Cd₃SeTe₂ (P3m1), constrained to the Hg₃SeTe₂ lattice by PBE+D3(BJ) => calculated bandgap 0.2 eV
Sn₄SiGe₅ (Imm2), (001)-plane biaxial strain: +1.5% by r²SCAN => calculated bandgap 0.0 eV
Hg₃Zn₃SeTe₅ (P3m1) by LDA => volume 30 Å³/atom
Zn3Ga2O6 (R3m) by GGA-PBE => elastic tensor component C13 97.45 GPa, elastic tensor component C33 258.2 GPa, elastic tensor component C44 45.42 GPa, Hill-averaged Poisson ratio 0.360, polycrystalline P-wave velocity 6.160 km/s, shear sound speed (polycrystalline) 2.878 km/s
PtSiCSn (P3m1) by r²SCAN+SOC => density of states within about 0.2 eV of the Fermi energy 0.351 states/eV per atom
FeCoPtNi (Pmmm), (010)-plane biaxial strain: -0.8% by GGA-PBEsol => maximum first-shell bond length around cobalt 2.580 Å, ε⊥ (normal to the (010) plane) 0.950 %
ScB3N4 (Imm2), at 3 GPa by r²SCAN+rVV10 => length of lattice vector a 2.641 Å, lattice parameter b 11.69 Å, c 5.081 Å, volumetric mass density 2.826 g/cm3, nearest-neighbor distance averaged over all atoms 1.516 Å
Cs₆O₂BrI (P4/mmm) by SevenNet-0 (machine-learned potential) => lowest Γ-point phonon frequency excluding acoustic modes (imaginary reported as negative) 15.73 1/cm
PtS₂ (Pnnm) by GGA-PBEsol => volumetric mass density 8.136 g/cm3, nearest-neighbor distance averaged over all atoms 2.390 Å, length of lattice vector a 5.254 Å, lattice parameter b 5.466 Å, c 3.684 Å, average Pt-site bond length (6 nearest neighbors) 2.397 Å [experiment: PtS2 (hexagonal, P-3m1): density 7.66 g/cm³ (powder)]
NaNbO₃ (R3m), (0001)-plane biaxial strain: -0.75% by r²SCAN => calculated bandgap 2.8 eV [experiment: unstrained NaNbO3 (Pbcm): band gap 3.4 eV (photoconductivity)]
Sc₂In₂GaN₅ (R3m), (0001)-plane biaxial strain: +0.75% by LDA => volume 11 Å³/atom
FePt3B4 (Cm) by GGA-PBE => density of states within about 0.2 eV of the Fermi energy 0.310 states/eV per atom, spin polarization near the Fermi level 20.85 %, highest spin magnetic moment among all atomic sites 0.404 μB